According to r2SCAN+SOC + Boltzmann transport with a constant mean free path, LaPt4Ge12 (lanthanum platinum germanide) in Im-3, cubic (r2SCAN structure) (remark: the same calculation in r2SCAN missed its lab check) has an ordinary Hall coefficient R_0 in the weak-field limit at 295 K (negative for electron-like carriers) of 2.73 ×10⁻¹⁰ m³/C.
According to r2SCAN-D4/SMD//B3LYP-D4, HF2⁻ attack on a VO(OH)2-OVO(OH)2 cluster representing V2O5 with V–O bond rupture in aqueous medium (3 further explicit waters, etchant at 1 mol/L, an alternative to the lowest path found, a path on which the metal first binds the new group) (remark: this method missed its lab check; the metal has fewer neighbors than in many solids, so may react far more easily than its film; the metal may hold too few waters; ωB97M-V's barriers on metals are below measured ones; forms with a further bridge, which can be much lower, were left out) has a Gibbs energy of activation at 25 °C taken as the largest increase from the reactants or any preceding minimum of 30.1 kJ mol⁻¹.